Within TASK, a threefold-coordinated Si atom (two Si neighbors, one Ge neighbor, one dangling bond) near the interface of nitrided SiO<sub>2</sub> on Si<sub>0.75</sub>Ge<sub>0.25</sub>(110) strained to the in-plane lattice constant of Si (within Si<sub>0.75</sub>Ge<sub>0.25</sub>, 1.0 Å from interface no. 2) (remark: one site in one model; shallow levels aren't counted) is found to have a stable charge state q at E<sub>F</sub> = E<sub>V</sub> (Si<sub>0.75</sub>Ge<sub>0.25</sub>) of 0.00 e and a favored charge state under n-type-limit conditions, E<sub>F</sub> = E<sub>C</sub> of Si<sub>0.75</sub>Ge<sub>0.25</sub> of -1 e.